r²SCAN+rVV10 predicts that Cs2LiSbCl6 [Fm-3m] has a mean energy of the filled chlorine 3p states measured from the valence band edge of -2.30 eV.

r²SCAN+rVV10 predicts that Rb2HoBiS4 [P2/m] has a valence-band separation Ev1 − Ev2 of 0.55 eV.

HSE06 gives Tl3IBr2 [P-3m1] a computed minimum vertical gap between the valence and conduction bands of 2.64 eV, a computed Eg^SOC of 2.33 eV and a computed minimum direct band gap with spin-orbit coupling of 2.33 eV.

r²SCAN gives Y5NbN6 [C2/m] a plasma frequency of 4.25 eV, a Fermi velocity vF (rms) of 6.48 ×10⁵ m/s, an electrical resistivity times electron MFP of 18.1 ×10⁻¹⁶ Ω m², a minimum plasma energy ħω_p of 4.14 eV, a plasma frequency along the direction where it is highest of 4.32 eV and a ρ0λ along the best axis of 17.1 ×10⁻¹⁶ Ω m².

r²SCAN+rVV10 predicts that PbTcO4Br [C2/m] has a Vzz at the Pb nucleus of 17.4 ×10²¹ V/m², a (Vxx − Vyy)/Vzz at the Pb site of 0.96, a Vzz at the Tc nucleus of 2.53 ×10²¹ V/m², a (Vxx − Vyy)/Vzz at the Tc site of 0.83, a magnitude of e²qQ/h at the Tc site of 7.90 MHz and a highest nuclear quadrupole resonance frequency of technetium of 1.24 MHz.

r²SCAN gives Sc6NiP2 [P-62m] a free-carrier plasma energy without interband screening of 2.30 eV, a smallest eigenvalue of the unscreened plasma frequency tensor of 1.48 eV, an energy of the lowest plasmon mode of 15.82 eV, a solar absorptivity of the opaque material of 51 %, a daylight transmittance of a 10 nm film of 37 % and a spectral width of the hyperbolic regime of 0.00 eV.

r²SCAN predicts that ScHf2Zr7 [Immm] has a distance between the nearest hafnium and zirconium atoms of 2.83 Å, a distance between the nearest scandium and zirconium atoms of 3.02 Å and a shortest Zr–Zr bond length of 3.11 Å.

r²SCAN predicts that Dy3Tl5 [Cmcm] has an enthalpy of formation of -0.41 eV per atom.

r²SCAN+U predicts that BaMn(CO3)F2 [P63/m] has an average Bader volume of Ba of 23.0 Å^3, an average Bader volume of Mn of 10.1 Å^3, an average Bader volume of C of 2.8 Å^3, an average Bader volume of O of 12.9 Å^3 and an average Bader volume of F of 14.2 Å^3.

r²SCAN gives Sr2Pt6SiSb [C2/m] a bulk elastic modulus of 105 GPa.

r²SCAN predicts that HfPdZn2 [F-43m] has a L* (CIELAB colour) of 73, a colour parameter a* of 10, a b* coordinate in CIELAB colour space of 8 and a C* of 13.

r²SCAN gives Pd8Bi2As [C2/m] a L* (CIELAB colour) of 79, a colour parameter a* of 0.00, a b* coordinate in CIELAB colour space of 5 and a C* of 5.

r²SCAN gives ordered Cd0.8Zn0.2O [I4] an electron effective mass in the ab plane of 0.16 m_e and an electron effective mass me* along the c direction of 0.16 m_e.

r²SCAN gives Ca3Cd2Ga [P-3m1] a L* (CIELAB colour) of 78, a colour parameter a* of 5, a b* coordinate in CIELAB colour space of -4 and a C* of 6.

r²SCAN+rVV10 gives Ag2TeSe2 [C2/m] an interband contribution to ε2 at 3 eV of 10 and an interband contribution to ε2 at 5 eV of 6.7.

r²SCAN+rVV10 gives CsTiS2 [Ama2] an electron band mass of 1.90 m_e.